crystal, space group, system, method, remark, result
monoclinic FeTi2Si2, C2/m, -, AM05, doubtful: it includes the strain energy of another functional's geometry, E_f -0.82 eV atom⁻¹
orthorhombic Ca2SnO4, Pbam, "(100) surface plane, 5.7 Å film", r2SCAN meta-GGA, -, ionization energy 5.45 eV
monoclinic ordered BeSiP0.5As1.5, C2, -, SevenNet-l3i5 (machine-learned potential), -, G_VRH 45.18 GPa; Young's modulus E in the Hill approximation 115.9 GPa; Poisson's ratio ν_H in the Hill approximation 0.283
tetragonal Zr2NbIn, P4/mmm, "(110) surface plane, 7.5 Å film", GGA-PBEsol, -, electronic density of states near the Fermi level (within about 0.2 eV) 1.128 states/eV per atom
orthorhombic Ta3CuAu2Zn6, Cmmm, -, r2SCAN meta-GGA, -, bulk modulus K 152 GPa
tetragonal TaPdZn2, P4/mmm, "(110) surface plane, 6.1 Å film", HSE12, "doubtful: the k-mesh, or the interpolation on it, may be too coarse", electronic density of states near the Fermi level (within about 0.2 eV) 0.521 states/eV per atom
cubic TiRhCuAl, F-43m, "gallium-on-aluminum substitution (GaAl), 1 in 8", r2SCAN meta-GGA, -, lattice parameter a 6.046 Å; average distance from the dopant site to its 8 nearest neighbors 2.637 Å; per-atom volume change ΔV/V_0 -0.024 %
H3Sn2PCO3Cl2, P-1, "As substituting for P, 1 in 4", HISS, -, calculated largest eigenvalue gap in the neighborhood of the Fermi level 4.615 eV; calculated highest occupied to lowest unoccupied eigenvalue gap 4.615 eV
GaAl4P2As3, R3m, "neutral As vacancy (site 3 of 3), 70-atom cell, from the pure elements", MACE-MPA-0 (machine-learned potential), doubtful: this method may have relaxed the cell to another structure than the given one, E_form 2.70 eV
orthorhombic Sc3CAs, Cmcm, -, GGA-PBEsol, -, wavenumber of the lowest-lying optical phonon at the Brillouin zone centre (negative if imaginary) 123.1 cm-1
orthorhombic Mg2CdY3PtCu2, Amm2, -, PET-OMat-S (machine-learned potential), -, cell volume per atom 21.5 Å3/atom
monoclinic Cu2HfSe2Te, C2/m, -, GGA-PBEsol, -, E_f -0.64 eV atom⁻¹